DFT (PBE) predicts that Cs3ClBr2 (P-6m2, hexagonal) (remark: doubtful) has a harmonic mean of the directional hole effective masses of 2.834 m₀.
GFN1-xTB (tight binding) gives W4S3Se5 (Cm, monoclinic) ((100)-plane biaxial strain: +1.5%) a harmonic mean of the directional hole effective masses of 0.655 m₀, a total energy per atom referenced to zero strain of 5.307 meV/atom and an average in-plane stress (tensile positive) of 3.047 GPa.
DFT (PBE) predicts that cubic TiCaO3 (remark: doubtful) has a harmonic mean of the directional hole effective masses of 1.185 m₀.
WC gives Zn2MgSe3 (P3m1, trigonal) a harmonic mean of the directional hole effective masses of 0.278 m₀.
DFT (PBE) predicts that AlGaInN3 (P3m1, trigonal) has a harmonic mean of the directional hole effective masses of 0.494 m₀.
DFT-LDA gives Ge3Si3N8 (C2, monoclinic) (+3% [010]/[001] shear strain) (remark: doubtful) a harmonic mean of the directional hole effective masses of 1.263 m₀.
LDA (VWN) predicts that cinnabar (HgS) (P3_221, trigonal) ((10-10)-plane biaxial strain: -2.25%) has a harmonic mean of the directional hole effective masses of 0.794 m₀.
DFT (PBE) predicts that Ga2InScO6 (Cm, monoclinic) ((001)-plane biaxial strain: +1%) (remark: doubtful) has a harmonic mean of the directional hole effective masses of 0.989 m₀.